Computed values

Within r2SCAN, rhombohedral Ir4Ge3Sb6Te3 in R-3 (temperature: 300, doping: 20) is found to have a complexity factor (n-type, 10²⁰ carriers/cm³, 300 K) of 1.4, an n-type PF_best/PF_worst at room temperature and the optimal doping for the best axis of 1.4, a Fermi surface complexity factor at room temperature for a hole concentration of 10²⁰ cm⁻³ of 0.4 and a p-type PF_best/PF_worst at room temperature and the optimal doping for the best axis of 1.1.